compound  symmetry  case  method  remark  result
Si(001)-(2×1) with no spectator adsorbates around the reaction site  -  reaction GeH3* → GeH2* + H* (decomposition of an adsorbed fragment; the group's H moves to a surface Si atom that is three or more bonds from its site) at the two atoms of one dimer (Si-GeH3 and Ge-H), 2.36 nm² surface cell  HSE06-D3(BJ)//r²SCAN+rVV10  r2SCAN+rVV10 missed its lab check on barriers; a bare dimer is flat rather than buckled in some state; a lower path may exist; a spin crossing wasn't calculated; a structure isn't fully relaxed; may be too high, as neighbouring dimers tilt alike at a saddle  forward reaction barrier, E<sub>a</sub>,fwd 0.89 eV; reverse barrier 0.44 eV
gas-phase protolysis Ru(CH3)Cp(CO)2 + HBr → RuCpBr(CO)2 + CH4  -  -  r²SCAN-D4//ωB97X-D3(BJ)  the same calculation in ωB97M-V missed its lab check on transition metals' reaction enthalpies  ΔH<sub>r</sub>(T = 298 K) -120.5 kJ mol⁻¹
a-Ga-Zn-O (cation ratio Ga:Zn = 1:2)  -  O atom (bonded to 1 Ga and 3 Zn; 3.26 Å from the defect) at interstitial H (charge -1; as H on metal; nearest metals Zn at 1.6 Å, Ga at 2.9 Å, Zn at 3.0 Å, Zn at 3.2 Å and Ga at 3.4 Å)  r2SCAN  such values missed their lab check; a learned potential made the glass; usually not the lowest form at this charge  ¹⁷O quadrupole coupling C_Q (eQV_zz/h) 3.09 MHz; quadrupolar asymmetry 0.26
clean Cu(100)  -  ordered monolayer of the thiol C11H22S (R-SH → RS* + ½ H2, R = undec-10-enyl), 1-molecule cell, 3.94 molecules/nm²  r²SCAN+rVV10 on rev-vdW-DF2 geometries  not checked against measurements; without the metal adatoms that real thiolates bind  monolayer formation energy per molecule from the uncoated substrate and the vapor (negative values favorable) -2.56 eV
free-standing (-111) slab of monoclinic (P21/c) ZrO<sub>2</sub> with 6 cation layers  -  bare, 1 Nb_Zr + 1 N_O per 44 Å² cell, dopants in the second cation layer  one-shot HSE06 on r²SCAN+rVV10 orbitals and geometries  the same calculation in r2SCAN+rVV10 missed its lab check  Nb segregation energy relative to the central layer of the film, negative for favorable segregation -0.167 eV per Nb
amorphous In-Ga oxide (In:Ga = 3:1)  -  O atom (bonded to 4 In; 2.84 Å from the defect) at an O vacancy (charge +2; the missing O was bonded to 3 In and 1 Ga; nearest metals Ga at 2.0 Å, In at 2.3 Å, In at 2.7 Å, In at 2.8 Å and In at 3.1 Å)  r2SCAN  such values missed their lab check; a learned potential made the glass  ¹⁷O quadrupole coupling C_Q (eQV_zz/h) 2.90 MHz; quadrupolar asymmetry 0.84
amorphous Al<sub>2</sub>O<sub>3</sub> with a surface fluorine density of 7.2 nm⁻²  -  surface Al atom (bonded to F and 4 O, and to Cl of the adsorbate; 1.9 Å below the adsorbate-free surface's top heavy atom) beside intact adsorbed Cl2, surface concentration Γ = 0.90 nm⁻²  PBEsol ΔSCF on r²SCAN+rVV10 geometries  its lab check passed, but had no case like this; one small patch, and a learned potential made the glass; the surface is metastable, as it has a lower form  Al 2p3/2 chemical shift referenced to the substrate's own Al 2p3/2 line 0.67 eV
O-deficient, Lu-doped monoclinic ZrO<sub>2</sub> (P21/c), 6.25% of cation sites holding Lu and 1.56% of O sites empty for charge neutrality  -  on a (111) polar-phase template at +2% epitaxial strain, in its own energetically favored orientation, one Zr<sub>30</sub>Lu<sub>2</sub>O<sub>63</sub> quasirandom configuration  r²SCAN+rVV10  not checked against measurements  theoretical E<sub>gap</sub> (counting any defect levels) 3.91 eV
a-InGaZnO (In:Ga:Zn = 1:1:2)  -  O atom (neighbours Ga at 1.92 Å (which has 4 O), Zn at 1.97 Å (4 O), Zn at 1.99 Å (4 O), Zn at 2.05 Å (4 O); 2.48 Å from the defect) at an O vacancy (charge +2; the missing O was bonded to 1 In and 3 Zn; nearest metals Zn at 2.0 Å, Zn at 2.0 Å, Zn at 2.3 Å, In at 2.4 Å and In at 3.3 Å), 1 eV broadening applied, energy calibrant: measured ZnO peak  r²SCAN with half a core hole  not checked against measurements; a learned potential made the glass; includes a lasting rearrangement of the glass  O K-edge absorption intensity at the top of peak 1 of 2 (as a cross section) 1.34 Mb; peak absorption cross section at the oxygen K edge (2nd peak out of 2) 0.51 Mb
bare Ir(111)  -  band of the antisymmetric C-H stretch of CH2 bonded to C and Ir (one mode per cell) at the reacting site after the step ZnEt2 → ZnEt* + Et*, 1.0 nm² cell  r²SCAN+rVV10  such values missed their lab check in r2SCAN+rVV10; noisy force constants; the product may have lower forms  harmonic frequency 3059 cm-1; anharmonic vibrational frequency in the Morse approximation 2923 cm-1; harmonic wavenumber after deuteration (H → D) 2268 cm-1
product complex of the gas-phase ligand exchange MoO2(acac)2 + BCl3 → MoO2(acac)Cl + BCl2OC(CH3)(CHC(CH3)(O))  -  singlet; acac: acetylacetonate  ωB97M-V//ωB97X-D3(BJ)  not checked against measurements  298 K enthalpy referenced to the isolated reactants -146.5 kJ mol⁻¹
bare (100) surface of TiC  -  ordered monolayer of the carboxylic acid C9H18O2 (R-COOH → RCOO* + ½ H2, R = octyl), 1-molecule cell, 3.57 molecules/nm²  r²SCAN+rVV10 on rev-vdW-DF2 geometries  not checked against measurements  monolayer formation energy per molecule from the uncoated substrate and the vapor (negative values favorable) -1.68 eV; Φ<sub>bare</sub> 4.57 eV
SiH<sub>4</sub>(ads) on Rh(211) at a preadsorbed hfac coverage of 1.7 nm⁻²  -  1.78 nm² cell, hfac: hexafluoroacetylacetonate  r²SCAN+rVV10//rev-vdW-DF2  the same calculation in rev-vdW-DF2 missed its lab check on clean surfaces; an adsorbed state may be short-lived; only a state on top of the layer, and a chemisorbed one may have been missed; it may split as it lands; the layer has a lower arrangement that the search missed; the slab's lower magnetic state isn't used  adsorption energy (negative values indicate binding) -0.29 eV
thermal ALD of TaN on N-terminated ε-TaN(10-11) from Ta(CH3)3Cl2, then H2, then NH3  -  doses: 10 Pa for 2 s then 100 Pa for 10 s then 100 Pa for 10 s, with 5 s purges  a mean-field microkinetic model on RPBE//rev-vdW-DF2 (worse than guessing on published processes)  this model missed its lab check; the model lacks some of a nitride's states, so a lack of growth may be false; growth from the precursor alone may be false; the model has no sink for the precursor's carbon, so any that stays limits growth; no growth of TaN; that may be false, as this functional puts deposition too far uphill  net N gain per ALD cycle at a substrate temperature of 200 °C 0.11 atoms/nm²; net Ta gain per ALD cycle at a substrate temperature of 200 °C 0.054 atoms/nm²; net N gain per ALD cycle at a substrate temperature of 300 °C 0.099 atoms/nm²; net Ta gain per ALD cycle at a substrate temperature of 300 °C 0.060 atoms/nm²
MoN  No. 62  interstitial In (In<sub>i</sub>) diffusion, setting with b shortest and a longest  r2SCAN  -  QTAIM charge of In in the ground-state configuration 1.32 e; magnetic moment of In in the lowest-energy state 0 μB; ΔV<sub>rel</sub> (ground state) 29.2 Å^3; shortest In–N interatomic distance in the most stable configuration 2.24 angstrom; shortest In–Mo interatomic distance in the most stable configuration 2.77 angstrom
CH<sub>3</sub>NH<sub>2</sub> adsorbed on the (100) facet of NiAl with Al as the terminating layer  -  -  RPBE//rev-vdW-DF2  the same calculation in rev-vdW-DF2 missed its lab check on binding energies  harmonic ΔG<sub>ads</sub> at 200 °C, 10 Pa 0.33 eV; harmonic ΔG<sub>ads</sub> at 300 °C, 10 Pa 0.58 eV; harmonic ΔG<sub>ads</sub> at 400 °C, 10 Pa 0.82 eV
bare amorphous HfO2  -  etch step SOCl2(g) → Cl (on 1 Hf) + SOCl (on 1 Hf and 1 O), with the surface's O-Hf formed, and Hf-O parted (SOCl2 breaking its S-Cl bond), 1.19 nm² cell  transition-state theory on r²SCAN+rVV10  not checked against measurements; one patch of a glass that a learned potential made  base-10 logarithm of the forward rate constant in s⁻¹ at 25 °C, with the adsorbed state as the initial state 6.6; base-10 logarithm of the forward rate constant in s⁻¹ at 250 °C, with the adsorbed state as the initial state 8.9; base-10 logarithm of the forward rate constant in s⁻¹ at 600 °C, with the adsorbed state as the initial state 10.1
hexagonal La<sub>2</sub>O<sub>3</sub>  -  Ge<sub>La</sub> center, M<sub>tot</sub> = 0 μ_B at q = +1, M<sub>tot</sub> = 1 μ_B at q = 0  HSE06  one charge is never the lowest (negative U); the host also self-traps holes; such values missed their lab check  emission bandwidth at 0 K for hole capture by a center of charge 0 0.61 eV
splitting of surface-bound SiClOCH(CH<sub>3</sub>)<sub>2</sub> into surface-bound SiOCH(CH<sub>3</sub>)<sub>2</sub> and one chlorine adatom on the silicon/titanium-terminated (131) face of C54 TiSi<sub>2</sub> (a-axis shortest, c-axis longest)  -  -  rev-vdW-DF2  not checked against measurements  ΔE<sub>rxn</sub> (species adsorbed separately) -0.54 eV
a-InGaZnO (In:Ga:Zn = 5:1:3)  -  In atom (bonded to 5 O; to 6 O without the defect; 2.35 Å from the defect) at an O vacancy (charge +2; the missing O was bonded to 2 In and 2 Zn; nearest metals Zn at 1.8 Å, Zn at 2.0 Å, In at 2.4 Å, In at 2.4 Å and Ga at 3.1 Å)  r2SCAN  such values missed their lab check, which had only other elements; a learned potential made the glass; includes a lasting rearrangement of the glass  QCC C_Q for In-115 224 MHz; quadrupolar asymmetry 0.82
sinoite (Si<sub>2</sub>N<sub>2</sub>O)  -  B<sub>Si</sub>–F<sub>O</sub>, charge -1, spin 1/2, about C1 symmetry, nucleus: B with 3 N at 1.47 to 1.49 Å, part of the defect, 3.5 Å from the atom with the most spin  r²SCAN on HSE06 geometries  this charge is never the stable one  nuclear quadrupole coupling constant of ¹¹B 3.32 MHz; local spin population from Voronoi analysis 0.021 electrons
Cl_O defect in a-Ga-Zn-O (Ga/Zn = 5/1)  -  at an O site with original Ga–O bond lengths of 1.85, 1.85 and 1.89 Å  HISS  a learned potential made the glass; not checked against measurements; one site in one model; a lower form of another sort isn't counted  Fermi level, counted upwards from the conduction band minimum, at which the ion takes two electrons and parts into a neutral O vacancy and a distant ion (charge +1) -1.04 eV
a-InGaZnO (In:Ga:Zn = 10:1:1)  -  O atom (bonded to 2 In and 1 Zn; 2.80 Å from the defect) at interstitial H (charge -1; as H on metal; nearest metals In at 1.8 Å, Zn at 2.2 Å, In at 2.8 Å, In at 3.2 Å and In at 3.2 Å)  r2SCAN  not checked against measurements; a learned potential made the glass; usually not the lowest form at this charge; includes a lasting rearrangement of the glass; without the cell's charged background, about 0.2 eV higher per unit of positive charge; with the core hole its sign may differ  initial-state oxygen 1s core-electron binding energy minus its mean value in the film without defects -0.18 eV; initial-state O 1s core-level binding energy shift relative to the same atom in the defect-free structure -0.17 eV
rhombohedral LaAlO<sub>3</sub>  No. 167  Ca<sub>La</sub>–Hf<sub>Al</sub>, charge 0, atom: Hf with 6 O at 2.00 to 2.04 Å, part of the defect  r2SCAN  -  ground-state partial charge on hafnium from Bader analysis 2.53 e
monoclinic P21/c Hf<sub>0.5</sub>Zr<sub>0.5</sub>O<sub>2</sub> co-doped with Sc (9.38%) and V (9.38%) on the cation sublattice  -  σ = 0, single SQS configuration, Hf<sub>13</sub>Zr<sub>13</sub>Sc<sub>3</sub>V<sub>3</sub>O<sub>64</sub>  r²SCAN+rVV10  not checked against measurements  energy referenced to the polar Pca21 structure -27.9 meV per formula unit
GaSb  No. 216  substitutional Be on the Ga site at the Sb-core 90° Shockley partial, Burgers vector 1/6⟨112⟩, line along ⟨110⟩, glide plane (111), core structure: glide set, with the double-period reconstruction, one defect per 17.3 Å of line  dielectric-dependent r²SCAN hybrid on r²SCAN geometries  the same calculation in r2SCAN missed its lab check in Si; includes the potential of a charged line, which depends on the cell; an electronic state is unsure  E<sub>b</sub> to the dislocation (q = -1, E<sub>b</sub> > 0 attractive) 0.33 eV
ZnInGaO4  R3m  Sn on Ga's site, ordered model, charge +1, no free-carrier scattering, 1e20 defects/cm³, 300 K, relaxation-time approximation  PBEsol (partly with r²SCAN force constants) + T-matrix and Boltzmann transport  the same calculation in r2SCAN missed its lab check on dopants that give free carriers; the defect's scattering is probably a little low; the real, disordered material conducts heat much less well  mean free path below which phonons carry 50% of the heat 190 nm
CuAl<sub>2</sub>  No. 140  randomly distributed W_Al substitutional defects, 6.2 defects per 100 lattice sites, i.e. 9% of the Al sublattice  PBEsol  -  rms displacement u<sub>rms</sub> of atoms from their lattice sites 0.15 angstrom; maximum principal strain relative to the perfect crystal at equal volume, in any cell, ±2 percentage points 1.3 %
Hf on Mo's site in a stack of monoclinic HfO2(010) between Mo(110) electrodes with 5.6 more O per nm²  -  topmost electrode plane facing the oxide at interface 1, 9 Mo + 2 O ligands, N<sub>s</sub> = 9.4×10¹³ cm⁻²  r2SCAN  one site in one model  minimum bond length at the Hf atom (Hf–O bond) 2.120 angstrom; Bader partial charge of Hf 1.67 e
the aqueous cleavage of the Si-H bond of SiH2(OH)-H by HF  -  3 further explicit waters, etchant at 1 mol/L, associative path  ωB97M-V/SMD//B3LYP-D4  this method missed its lab check  electronic energy of the entrance-channel complex relative to the separated-reactant asymptote -22.4 kJ mol⁻¹; electronic energy of TS1 (Si–F bond formation and 2 H transfers) relative to the separated reactants 3.5 kJ mol⁻¹; electronic energy ΔE of the addition intermediate referenced to the free reactants 1.3 kJ mol⁻¹; ΔE<sub>el</sub>(TS2, Si–H cleavage + H transfer) vs. separated reactants 22.4 kJ mol⁻¹; electronic energy change from the isolated reactants to the product complex -103.7 kJ mol⁻¹
Sn–O bond cleavage in Sn(OH)<sub>3</sub>-OSn(OH)<sub>3</sub> (a cluster model of SnO<sub>2</sub>) by H<sub>2</sub>O<sub>2</sub> in aqueous solution with the reagent's O–O bond left intact  -  1 M etchant, 3 more waters treated explicitly, bond from the metal to the incoming group forms first  ωB97M-V/C-PCM//B3LYP-D4  this method missed its lab check; no saddle was found, so a constrained structure stands in for it; includes the metal's uptake of water; the metal may hold too few waters; forms with a further bridge, which can be much lower, were left out  ΔG of TS1 for Sn-O bond formation at 25 °C with respect to the separate reactants -62.5 kJ mol⁻¹
amorphous In-Ga oxide (In:Ga = 1:2)  -  O atom (bonded to 2 In and 2 Ga at 1.90 to 2.38 Å), defect-free, quenched sample 6  r²SCAN with semicore states  such values missed their lab check; a learned potential made the glass  ¹⁷O quadrupole coupling C_Q (eQV_zz/h) -2.30 MHz